DFT results

Crystal, Case, Theory, Remark, Result
amorphous In-Ga-Zn oxide (In:Ga:Zn = 3:1:2), "O atom (neighbours Ga at 1.84 Å (which has 4 O), Zn at 1.95 Å (4 O), Ga at 1.96 Å (5 O); 2.96 Å from the defect) at an O vacancy (charge 0; the missing O was bonded to 1 In, 1 Ga and 2 Zn; nearest metals In at 1.4 Å, Zn at 1.8 Å, Zn at 2.6 Å, Ga at 3.0 Å and Ga at 3.6 Å)", HSE06 on r2SCAN geometries, such values missed their lab check; a learned potential made the glass, quadrupole coupling C_Q of ¹⁷O 6.25 MHz; field-gradient asymmetry η 0.53
clean Ru(0001), "reaction Ta(NMe2)5 → C10H29N5Ta* + H* (by C-H scission; Ta(NMe2)5 = pentakis(dimethylamido)tantalum) at a full inhibitor layer of aniline (bound by aniline → C6H6N* + ½ H2; 1.9 per nm²), surface cell area 1.57 nm²", r2SCAN+rVV10, not checked against measurements, "transition-state energy (relative to the separated reactants) -0.38 eV; activation barrier (from the adsorbed state) 0.77 eV; shift of the transition-state energy by the inhibitor (inhibited less uninhibited surface, each at its best site) 1.77 eV"
otherwise H-covered 4H-SiC(0001), "reaction C3H8(g) → CH(CH3)2* + H* (dissociative adsorption) at two neighbouring top atoms (bare Si and bare Si), 0.98 nm² cell", r2SCAN+rVV10, -, Bader charge of the reacting C atom at the transition state -0.43 e; Bader charge of the reacting H atom at the transition state 0.06 e
gaseous MoMe⁺, "quintet, cation of: methylmolybdenum", ωB97X-D3(BJ), -, Hirshfeld charge on the Mo atom 1.03 e; Hirshfeld charge on the methyl ligand -0.03 e; Hirshfeld spin population on the Mo atom 3.95; Hirshfeld spin population on the methyl ligand 0.05
"m-HfO2 (001) slab in vacuum (P21/c, 6 cation layers)", "1 O removed per 26 Å² of each surface, with 2 Cl added in place of each", r2SCAN+rVV10, not checked against measurements, "effective coordination number in cation layer 1 (counted from the surface, mean of both faces) 5.4; effective coordination number in cation layer 2 (counted from the surface, mean of both faces) 7.0; effective coordination number in cation layer 3 (counted from the surface, mean of both faces) 6.8"
amorphous indium gallium zinc oxide with an atomic ratio of In:Ga:Zn = 4:2:3, "Zn atom (bonded to 4 O; 3.09 Å from the defect) at an O vacancy holding two H (charge +2; as one H on metal and a hydroxyl; the missing O was bonded to 3 In; nearest metals In at 2.0 Å, In at 2.2 Å, In at 2.2 Å, Ga at 3.0 Å and Zn at 3.1 Å)", HSE06 on r2SCAN geometries, such values missed their lab check; a learned potential made the glass, quadrupole coupling C_Q of ⁶⁷Zn 21.3 MHz
amorphous SiO2 with 4.1 OH per nm², "reaction O-H* + HfCp2Cl2 → O-Hf(C5H5)2Cl* + HCl (HfCp2Cl2 = dichlorobis(cyclopentadienyl)hafnium) at a full inhibitor layer of acetic acid (bound by AcOH + OH* → C2H3O2* + H2O; 3.4 per nm²), less one molecule per cell,, 1.45 nm² cell", r2SCAN+rVV10, not checked against measurements; an unconfirmed saddle; one patch of a glass that a learned potential made; the slab has a lower form, "transition-state energy (relative to the separated reactants) 0.10 eV; activation barrier (from the adsorbed state) 1.05 eV; shift of the transition-state energy by the inhibitor (inhibited less uninhibited surface, each at its best site) 0.55 eV"
porous carbon-doped oxide (SiCOH) with a methyl-to-silicon ratio of 2:3 (Si27C18O45H54 supercell), "reaction Si-O + NH3 → Si-NH2 + H-O of one molecule with one Si-O bond, in the product formed at one typical bond 1.62 Å long, which had 3 O and 1 C around the attacked silicon and 2 Si around the outgoing oxygen at 141° to the bond", r2SCAN+rVV10, the glass is a bond-switching model, Bader charge of the attacked Si 3.11 e; Bader charge of the leaving O -1.48 e; Bader charge of the molecule's N -1.60 e; Bader charge of the transferred H 0.63 e
organosilicate glass (SiCOH) with one methyl group to three Si (modelled as Si30C10O55H30), "reaction Si-O + H2 → Si-H + H-O of one molecule with one Si-O bond, at one 1.63 Å bond picked for a low product, with the attacked Si bonded to 3 O and 1 C, and the leaving O to 2 Si at an angle of 145° to the bond", r2SCAN on r2SCAN+rVV10 geometries, "barely checked against measurements; the glass is a bond-switching model; probably about 0.2 eV too low, to judge by coupled cluster on molecules", transition-state energy (relative to the free gas and the empty glass) 2.64 eV; activation barrier (from the molecule's lowest state beside the bond) 2.61 eV
"InGaZnO4 (amorphous, quench rate = 270 K/ps)", "O atom (neighbours Ga at 1.78 Å (which has 4 O), Zn at 1.94 Å (4 O), Zn at 2.00 Å (3 O); 2.73 Å from the defect) at an O vacancy holding one H (charge +1; as H on metal; the missing O was bonded to 1 In, 1 Ga and 2 Zn; nearest metals Zn at 1.6 Å, In at 2.2 Å, Zn at 2.6 Å, Ga at 3.1 Å and In at 3.4 Å)", LAK ΔSCF on r2SCAN geometries, "not checked against measurements; a learned potential made the glass; includes a lasting rearrangement of the glass; without the cell's charged background, about 0.2 eV higher per unit of positive charge", core-level O 1s binding-energy shift (relative to its element's mean in the defect-free film) -0.18 eV
fifth intermediate in the aqueous cleavage of the Si-N bond of Si(NH2)2(OH)-NHSiH3 (a cluster model of silicon nitride) by acetic acid, "3 further explicit waters, etchant at 1 mol/L, associative path; at this point: adduct", ωB97M-V/SMD//B3LYP-D4, -, Si-N Wiberg bond order (bond to the leaving group) 0.48; intrinsic atomic orbital charge on the central Si 1.75 e; intrinsic atomic orbital charge on the leaving N -0.96 e
"H-terminated Si0.75Ge0.25(001)-(2×1) apart from the reaction site, pseudomorphically strained to Si (−1.0%)", "reaction SiH2Cl2(g) → SiH2Cl* + Cl* (dissociative adsorption) at the two atoms of one dimer (bare Ge and bare Ge), 2.36 nm² supercell", transition-state theory on r2SCAN+rVV10, this method missed its lab check on barriers; one random arrangement of the alloy, "log10 of the rate of crossing the barrier in s⁻¹ (from the gas at 1 Torr, per free site, 400 °C) 1.4; log10 of the rate of crossing the barrier in s⁻¹ (from the gas at 1 Torr, per free site, 600 °C) 1.5; log10 of the rate of crossing the barrier in s⁻¹ (from the gas at 1 Torr, per free site, 800 °C) 1.5; log10 of the rate of crossing the barrier in s⁻¹ (from the gas at 1 Torr, per free site, 1000 °C) 1.6; log10 of the rate constant of crossing the barrier in s⁻¹ (from the adsorbed state, 400 °C) 9.5; log10 of the rate constant of crossing the barrier in s⁻¹ (from the adsorbed state, 600 °C) 10.0"
amorphous In-Zn-O with In:Zn = 1:1, "Zn atom (bonded to 4 O; 3.92 Å from the defect) at an O vacancy holding one H (charge +1; as H on metal; the missing O was bonded to 2 In and 1 Zn; nearest metals In at 2.0 Å, Zn at 2.1 Å, In at 2.2 Å, In at 3.1 Å and Zn at 3.7 Å)", DFT (r2SCAN), "not checked against measurements; a learned potential made the glass; without the cell's charged background, about 0.2 eV higher per unit of positive charge; with the core hole its sign may differ", initial-state Zn 1s binding-energy shift (relative to its element's mean in the defect-free film) 0.43 eV; initial-state Zn 1s binding-energy shift (relative to the same atom without the defect) 0.05 eV
polar Pca2₁ ZrO2 containing Y on 6.25% of cation sites together with compensating O-site vacancies on 1.56% of O sites, "(111)-oriented film, ε = -1% (biaxial), one Zr30Y2O63 special quasirandom structure, monodomain, x1 along the long cell axis, x3 along P referenced to fluorite", DFT (r2SCAN), not checked against measurements, piezoelectric constant e33 -1.40 C/m²; piezoelectric constant e31 -1.18 C/m²; piezoelectric constant e32 -1.73 C/m²; piezoelectric constant e15 -0.16 C/m²; piezoelectric constant e24 0.74 C/m²
dissociative electron attachment to gas-phase SiH3(NCO) yielding SiH2(NCO)⁻ + H, -, ωB97M-V//ωB97X-D3(BJ), not checked against measurements, thermochemical threshold energy at 0 K 1.98 eV
"bare Si(100), with buckled dimers (p(2×2))", "one impact of a neutral 35 eV Ar atom, incident along the normal, on a line that passes 1.79 Å from Si at the top and 0.84 Å from Si 1.4 Å below the top, slab at 0 K, depths below the host's highest atom, negative above it", r2SCAN molecular dynamics, "one trajectory, not a mean", gain in potential energy (at 429.7 fs) 15.44 eV; gain in potential energy (at 513.7 fs) 13.59 eV
amorphous Ga2O3, "reaction Ga-O + H2O → Ga-OH + H-O of one molecule with one Ga-O bond, at one 1.79 Å bond picked for a low product, with the attacked Ga bonded to 4 O, and the leaving O to 2 Ga at an angle of 103° to the bond, in the product", r2SCAN+rVV10, a learned potential made the glass; other bonds change too; the attacked bond doesn't fully break, distance from the attacked Ga to the leaving O 1.99 Å; distance from the attacked Ga to the molecule's O 1.93 Å; distance from the molecule's O to the transferred H 3.57 Å; distance from the leaving O to the transferred H 0.98 Å
the gas-phase dissociative electron attachment e⁻ + nPrCOOH → CH3CH2CH2CO2 + H⁻, parent molecule: butyric acid, r2SCAN-D4//ωB97X-D3(BJ), not checked against measurements, thermochemical threshold energy at 0 K 3.58 eV
adsorbed HfCl4 on the distorted bare c-TaN(100) surface, molecularly adsorbed at 0.65 per nm², rev-vdW-DF2, "the thin slab distorts; the surface is metastable, as it has a lower form", shortest bond from adsorbate Hf to surface N 2.07 Å
Be-alloyed rock-salt MgO containing 8 Be in place of Mg per 16 formula units, "stress-free P1 structure, one SQS configuration, axes of the pseudocubic cell with a ≤ b ≤ c", r2SCAN+rVV10, this method missed its lab check; the rock-salt cell is probably only metastable, soft-mode frequency along a 79 cm-1; soft-mode frequency along b 79 cm-1; soft-mode frequency along c 79 cm-1; soft-mode share of the ionic permittivity along a 0.32; soft-mode share of the ionic permittivity along b 0.28; soft-mode share of the ionic permittivity along c 0.33
"the aqueous cleavage of the Si-Si bond of Si(OH)F-Si on an edge of a ten-atom cage cut from silicon and capped with H, as on a (100) face (a cluster model of silicon) by OH⁻", "3 further explicit waters, etchant at 1 mol/L, associative path", PBE0-D3(BJ)/SMD//B3LYP-D4, this method missed its lab check, Gibbs energy of the product complex relative to the separated reactants (25 °C) -92.4 kJ/mol
amorphous indium gallium zinc oxide with an atomic ratio of In:Ga:Zn = 2:1:2, "In atom (bonded to 5 O; 3.92 Å from the defect) at an O vacancy holding one H (charge +1; as H on metal; the missing O was bonded to 3 In; nearest metals In at 2.1 Å, In at 2.1 Å, In at 2.6 Å, In at 3.3 Å and Zn at 3.5 Å)", DFT (r2SCAN), "such values missed their lab check, which had only other elements; a learned potential made the glass", quadrupole coupling C_Q of ¹¹⁵In -267 MHz; field-gradient asymmetry η 0.56
amorphous Si3N4, "one He atom, at one cell's bottleneck, in a ring of 5 Si and 5 N atoms, centred 1.91 Å from the nearest atom of the undisturbed glass, closest contact He to N 2.10 Å", r2SCAN+rVV10, not checked against measurements; a learned potential made the glass, "barrier to permeation (highest point of the easiest path through the glass, relative to the free gas) 1.50 eV; barrier to diffusion (highest point of the easiest path through the glass, relative to the lowest site) 1.44 eV; zero-point correction to the barrier to permeation 0.08 eV"
the reaction CH3CH(CH3)OH* → CH3CH(CH2)OH* + H* on Co(0001), -, optB88-vdW//rev-vdW-DF2, not checked against measurements, reaction energy (each species adsorbed separately) 0.23 eV